First-principles data

crystal & symmetry & case & functional & ionization potential (IP) [eV] \\
\hline
CsTl2Bi2Ta3O12 & R-3m & (0001) surface & r2SCAN meta-GGA & 4.4 \\